Calculated properties

Crystal	Symmetry	Functional	Calculated band gap [eV]
AlNi3Sc3Si2	P-62m	r²SCAN	0.0